First-principles data

[r2SCAN] hexagonal Sm2Mn12P7 (space group P-6): Bader partial charge averaged over Sm sites = 1.50 e, Bader partial charge averaged over Mn sites = 0.60 e, Bader partial charge averaged over P sites = -1.45 e
[r2SCAN] tetragonal LaCu4Sb3 (space group P4/mmm): Bader partial charge averaged over La sites = 1.54 e, Bader partial charge averaged over Cu sites = -0.02 e, Bader partial charge averaged over Sb sites = -0.49 e
[r2SCAN] hexagonal BaPt6B2 (space group P6/mmm): Bader partial charge averaged over Ba sites = 1.32 e, Bader partial charge averaged over Pt sites = -0.38 e, Bader partial charge averaged over B sites = 0.48 e
[r2SCAN+rVV10] monoclinic GeNb2Te4 (space group P2_1/c): Bader partial charge averaged over Ge sites = -0.20 e, Bader partial charge averaged over Nb sites = 1.11 e, Bader partial charge averaged over Te sites = -0.51 e
[r2SCAN] monoclinic CaAu8Zn2 (space group C2/m): Bader partial charge averaged over Ca sites = 1.41 e, Bader partial charge averaged over Au sites = -0.34 e, Bader partial charge averaged over Zn sites = 0.67 e
[r2SCAN] rhombohedral RhPd2Sn4 (space group R-3m): Bader partial charge averaged over Rh sites = -0.72 e, Bader partial charge averaged over Pd sites = -0.72 e, Bader partial charge averaged over Sn sites = 0.54 e
[r2SCAN] Y6Zn5Si (space group Cmmm): Bader partial charge averaged over Y sites = 1.48 e, Bader partial charge averaged over Zn sites = -1.37 e, Bader partial charge averaged over Si sites = -2.05 e
[r2SCAN] cubic Rh2GaAl (space group Fm-3m): Bader partial charge averaged over Rh sites = -1.35 e, Bader partial charge averaged over Ga sites = 0.63 e, Bader partial charge averaged over Al sites = 2.07 e
[r2SCAN+rVV10] triclinic C30H34O2 (space group P-1): Bader partial charge averaged over C sites = 0.05 e, Bader partial charge averaged over H sites = 0.03 e, Bader partial charge averaged over O sites = -1.17 e
[r2SCAN+rVV10] monoclinic La3PSe2 (space group C2/c): Bader partial charge averaged over La sites = 1.60 e, Bader partial charge averaged over P sites = -1.89 e, Bader partial charge averaged over Se sites = -1.46 e
[r2SCAN+rVV10] monoclinic C7H4N2O2Se (space group P2_1): Bader partial charge averaged over C sites = 0.12 e, Bader partial charge averaged over H sites = 0.11 e, Bader partial charge averaged over O sites = -0.50 e, Bader partial charge averaged over N sites = -0.48 e, Bader partial charge averaged over Se sites = 0.68 e
[r2SCAN] monoclinic Au8GaSi2 (space group C2/m): Bader partial charge averaged over Au sites = -0.35 e, Bader partial charge averaged over Ga sites = 0.78 e, Bader partial charge averaged over Si sites = 1.00 e
[r2SCAN] Lu2(CN2)3 (space group R32): Bader partial charge averaged over Lu sites = 2.19 e, Bader partial charge averaged over C sites = 1.84 e, Bader partial charge averaged over N sites = -1.65 e
[r2SCAN] β-NH4LiSO4 (space group Pna2_1): Bader partial charge averaged over Li sites = 0.91 e, Bader partial charge averaged over N sites = -1.17 e, Bader partial charge averaged over H sites = 0.51 e, Bader partial charge averaged over S sites = 4.10 e, Bader partial charge averaged over O sites = -1.46 e
[r2SCAN] tetragonal Ti4MnCo3 (space group P4/mmm): Bader partial charge averaged over Ti sites = 1.28 e, Bader partial charge averaged over Mn sites = -1.24 e, Bader partial charge averaged over Co sites = -1.29 e
[r2SCAN] orthorhombic CaYbAgSi3 (space group Fmmm): Bader partial charge averaged over Ca sites = 1.41 e, Bader partial charge averaged over Yb sites = 1.43 e, Bader partial charge averaged over Ag sites = -0.81 e, Bader partial charge averaged over Si sites = -0.68 e
[r2SCAN+rVV10] monoclinic C6H6AsBrO3 (space group P2_1/c): Bader partial charge averaged over C sites = -0.08 e, Bader partial charge averaged over H sites = 0.29 e, Bader partial charge averaged over As sites = 2.50 e, Bader partial charge averaged over O sites = -1.22 e, Bader partial charge averaged over Br sites = -0.07 e
[r2SCAN] monoclinic Y6P2NS3 (space group C2/m): Bader partial charge averaged over Y sites = 1.80 e, Bader partial charge averaged over P sites = -2.02 e, Bader partial charge averaged over N sites = -2.07 e, Bader partial charge averaged over S sites = -1.56 e
[r2SCAN+rVV10] tetragonal Hg2SnSiAs4 (space group I-4): Bader partial charge averaged over Hg sites = 0.14 e, Bader partial charge averaged over Sn sites = 0.83 e, Bader partial charge averaged over Si sites = 1.29 e, Bader partial charge averaged over As sites = -0.60 e
[r2SCAN] YZr2Rh (space group Immm): Bader partial charge averaged over Y sites = 1.43 e, Bader partial charge averaged over Zr sites = 0.42 e, Bader partial charge averaged over Rh sites = -2.28 e
[r2SCAN+rVV10] C14H8Cl4N2OS (space group P-1): Bader partial charge averaged over C sites = 0.23 e, Bader partial charge averaged over H sites = 0.19 e, Bader partial charge averaged over O sites = -1.19 e, Bader partial charge averaged over N sites = -1.32 e, Bader partial charge averaged over S sites = 0.02 e, Bader partial charge averaged over Cl sites = -0.23 e
[r2SCAN] Ti5As3 (space group Pnma): Bader partial charge averaged over Ti sites = 1.08 e, Bader partial charge averaged over As sites = -1.81 e
[r2SCAN+U] trigonal TlSrUBr6 (space group P-31c): Bader partial charge averaged over Tl sites = 0.75 e, Bader partial charge averaged over Sr sites = 1.60 e, Bader partial charge averaged over U sites = 2.03 e, Bader partial charge averaged over Br sites = -0.73 e
[r2SCAN] orthorhombic ZrTiC (space group Pmmn): Bader partial charge averaged over Zr sites = 0.78 e, Bader partial charge averaged over Ti sites = 1.44 e, Bader partial charge averaged over C sites = -2.22 e
[r2SCAN+U] Ba4Bi3NiO12 (space group Im-3m): Bader partial charge averaged over Ba sites = 1.60 e, Bader partial charge averaged over Bi sites = 2.46 e, Bader partial charge averaged over Ni sites = 1.38 e, Bader partial charge averaged over O sites = -1.27 e
[r2SCAN] orthorhombic AmP3O9 (space group C222_1): Bader partial charge averaged over Am sites = 2.34 e, Bader partial charge averaged over P sites = 3.89 e, Bader partial charge averaged over O sites = -1.56 e
[r2SCAN] cubic La2ZnAl (space group Fm-3m): Bader partial charge averaged over La sites = 1.11 e, Bader partial charge averaged over Zn sites = -0.87 e, Bader partial charge averaged over Al sites = -1.35 e
[r2SCAN] tetragonal CaMgZn2Al (space group I-4m2): Bader partial charge averaged over Ca sites = 1.39 e, Bader partial charge averaged over Mg sites = 1.43 e, Bader partial charge averaged over Zn sites = -1.40 e, Bader partial charge averaged over Al sites = -0.02 e
[r2SCAN+rVV10] MnVTe4 (space group P2/m): Bader partial charge averaged over Mn sites = 0.83 e, Bader partial charge averaged over V sites = 1.14 e, Bader partial charge averaged over Te sites = -0.49 e
[r2SCAN] orthorhombic TaV2Pt (space group Ama2): Bader partial charge averaged over Ta sites = 0.71 e, Bader partial charge averaged over V sites = 0.78 e, Bader partial charge averaged over Pt sites = -2.27 e
[r2SCAN] cubic NbMo2Cr (space group F-43m): Bader partial charge averaged over Nb sites = 0.59 e, Bader partial charge averaged over Mo sites = -0.33 e, Bader partial charge averaged over Cr sites = 0.06 e
[r2SCAN] monoclinic Na3Bi2NpS6 (space group C2/m): Bader partial charge averaged over Na sites = 0.87 e, Bader partial charge averaged over Bi sites = 1.37 e, Bader partial charge averaged over Np sites = 1.89 e, Bader partial charge averaged over S sites = -1.20 e